| compound | symmetry | system | functional | remark | result |
|---|---|---|---|---|---|
| PbCO2Cl | C2/m | - | DFT (PBEsol) | without LO-TO splitting | highest phonon wavenumber at q = 0 (without LO–TO splitting) 1626 cm⁻¹ |
| CoPdNi4 | P3m1 | [11-20] axis strained by +2.4%, remaining dimensions unchanged | DFT (PBEsol) | - | total magnetic moment per atom 0.76 μB/atom |
| LaNiZnGe2 | I-4m2 | - | r2SCAN meta-GGA | - | density of states within about 0.2 eV of the Fermi energy 0.285 states/eV per atom; intraband plasma frequency ω_p (isotropic average) 3.905 eV; in-plane Drude plasma frequency 4.124 eV; ħω_p,c 3.424 eV; orientationally averaged ρλ figure of merit 20.34 10⁻¹⁶ Ω m²; ρλ figure of merit for basal-plane transport 19.30 10⁻¹⁶ Ω m² |
| Ti3RePt2 | P4/mmm | - | DFT (PBEsol) | - | density of states within about 0.2 eV of the Fermi energy 0.936 states/eV per atom; Voigt–Reuss–Hill shear modulus 69.55 GPa; aggregate Young's modulus Y (VRH) 188.9 GPa; single-crystal elastic constant C11 290.6 GPa; single-crystal elastic constant C12 203.9 GPa; single-crystal elastic constant C13 167.7 GPa |
| BaVNiP2 | I-4m2 | - | HSE06 hybrid DFT | - | calculated bandgap energy 0.00 eV |
| CoAlSb | F-43m | - | PBEsol+DMFT | - | largest lasting magnetic moment of any d shell in the paramagnetic regime 0.095 μB; largest unscreened (instantaneous) d-shell local moment 1.294 μB; mass enhancement factor 1.214 |
| LiZnSbO4 | I-4 | - | AM05 | - | mean atomic volume 14.3 Å^3/atom |
| ZrSc2Pt3Pd3In3 | Imm2 | biaxially strained by -1% in the (100) plane | DFT (PBEsol) | - | density of states within about 0.4 eV of the Fermi energy 0.512 states/eV per atom; strain energy 2.604 meV per atom; mean in-plane stress (negative in compression) -2.496 GPa |
| SbNO | I2_12_12_1 | - | HSEsol | - | mean atomic volume 20.0 Å^3/atom |
| ScGa2Al3 | P-4m2 | - | r2SCAN meta-GGA | - | mean atomic volume 18.0 Å^3/atom |
| LiMn3S4F2 | P-3m1 | [11-20] axis strained by +2%, remaining dimensions unchanged | DFT-LDA | - | total magnetic moment per atom 1.19 μB/atom |
| Hf3As4 | I-43d | - | DFT (PBEsol) | - | mean atomic volume 18.5 Å^3/atom |
| NaBaAgSnTe4 | I-4 | - | DFT (PBEsol) | doubtful | average electronic part of the relative permittivity 10.04; long-wavelength refractive index n_∞ averaged over polarisation directions 3.169 |
| Na7TaO6 | R3 | - | r2SCAN meta-GGA | without LO-TO splitting | highest phonon wavenumber at q = 0 (without LO–TO splitting) 680 cm⁻¹ |
| GaAl3BP5 | R3m | -1% biaxial strain in the (0001) plane | r2SCAN meta-GGA | - | perpendicular strain ε_⊥ along the (0001) normal 0.460 % |
| Nb3IrPt2 | P4/mmm | - | DFT-LDA | - | mean atomic volume 15.5 Å^3/atom |
| ordered Rb0.5K0.5IO3 | Pm | - | DFT (PBEsol) | - | hole conductivity effective mass (directional harmonic mean) 0.524 mₑ |
| LiCuInAlS4 | I-4 | - | r2SCAN meta-GGA | - | mean atomic volume 20.3 Å^3/atom |
| K2TeI4 | I4/mmm | - | HSE06 hybrid DFT | - | conduction-band effective mass 0.46 mₑ |
| Sr2CoRuFe2Si4 | C222 | - | MACE-MPA-0 (machine-learned potential) | without LO-TO splitting | highest phonon wavenumber at q = 0 (without LO–TO splitting) 351 cm⁻¹ |
| ZrVSn | I4/mmm | - | PET-OMat-S (machine-learned potential) | - | Voigt–Reuss–Hill shear modulus 51.57 GPa; aggregate Young's modulus Y (VRH) 135.0 GPa; single-crystal elastic constant C11 143.8 GPa; single-crystal elastic constant C12 107.2 GPa; single-crystal elastic constant C13 90.88 GPa; single-crystal elastic constant C33 197.7 GPa |
| CsRb3H4Se4 | P1 | -2% uniaxial strain along [100] | r2SCAN meta-GGA | - | mean atomic volume 30.3 Å^3/atom |
| KIrTe2 | P6_3/mmc | - | DFT-LDA | - | calculated bandgap energy 0.64 eV |
| Cs2MgI4 | I4/mmm | - | r2SCAN meta-GGA | - | a 5.879 angstrom; cell length c 18.95 angstrom; ρ_calc 4.046 g cm⁻³; ⟨d_NN⟩ 3.204 angstrom |
| YRhH6 | R-3m | - | HSE06 hybrid DFT | - | calculated bandgap energy 1.91 eV |
| Pb5C2Ge3 | R3m | at 4 GPa | r2SCAN meta-GGA | - | lowest Γ-point phonon frequency excluding acoustic modes (imaginary reported as negative) 21.91 cm⁻¹ |
| TiMo3CN3 | Pm-3m | lattice parameters set to TiNb3CN3 values | HSE06 hybrid DFT | - | density of states within about 0.2 eV of the Fermi energy 0.508 states/eV per atom |
| ordered W0.75Mo0.25S1.25Se0.75 | P3m1 | uniaxially strained by +0.8% along [11-20] | HSE06+D3(BJ) | - | calculated minimum vertical band gap 1.680 eV; strain energy 0.866 meV per atom; tension-positive uniaxial stress 1.961 GPa |
| TiRh2 | Cmmm | - | DFT (PBEsol) | - | mean atomic volume 14.0 Å^3/atom |
| chalcopyrite LiInTe2 | I-42d | - | r2SCAN meta-GGA | - | mean atomic volume 33.4 Å^3/atom |
| Sc2AlInO6 | P21/c | - | DFT (PBEsol) | - | lowest Γ-point phonon frequency excluding acoustic modes (imaginary reported as negative) 88.26 cm⁻¹; average electronic part of the relative permittivity 4.726; long-wavelength refractive index n_∞ averaged over polarisation directions 2.174 |
| In4Ga2P3As3 | P3m1 | at 3 GPa | PET-OMat-S (machine-learned potential) | - | mean atomic volume 24.9 Å^3/atom |